Computed values

We ran GGA-PBEsol on ordered Ga₀.₂Al₀.₈As (space group Cm, No. 8) and found that its lowest optical phonon at the zone centre (negative if imaginary) is 72.60 cm⁻¹.
We ran HSE on CuNb2S5O (space group P1) (+3% uniaxial strain along [010]) and found that its calculated band gap is 0.00 eV.
We ran PBEsol+D3(BJ) on chalcopyrite ZnSiAs₂ and found that its calculated smallest direct gap is 0.965 eV. As measured, it has a smallest direct gap of 2.12 eV (chalcopyrite, 300 K, A transition, pseudodirect material).
When Al4 As2 Ga1 Sb3 (space group I-4m2, No. 119) is calculated with PET-OMAD-S (machine-learned potential), the bulk modulus is 54 GPa.
We ran PET-MAD-S 1.6 (machine-learned potential) on Nb1 Sb1 Ti1 (space group P4/nmm, No. 129) and found that its energy of formation is -0.30 eV/atom.
We ran r2SCAN50 on Au2 K2 Te4 Th1 (space group C2/m, No. 12) and found that its calculated band gap is 3.16 eV.
When Br2 Cl1 In2 K1 (space group I4/mmm, No. 139) is calculated with HSE, the mean electron mass is 0.34 m_e.
We ran GFN1-xTB (tight binding) on Al2 As6 Ga5 Sb1 (space group R3m, No. 160) (uniaxial strain ε = +2% along [11-20]) and found that its volume is 24.2 Å³/atom.